Cr4IrCoSi2 [P-4m2] was studied in SevenNet-l3i5 (machine-learned potential) (remark: without LO-TO splitting), where its top optical phonon equals 354 cm-1.
Within r²SCAN+D3(BJ)-ATM+SOC, Xe [P63/mmc] is found to have a mean electron mass of 0.40 m_e.
cubic Zr3N4 was studied in DFT (LDA) (remark: doubtful: it includes the strain energy of another functional's geometry), where its energy of formation equals -2.20 eV/atom.
In6WO12 [R-3] (-0.75% biaxial strain in the (11-20) plane) was studied in hybrid DFT (HSE06), where its calculated band gap equals 3.77 eV.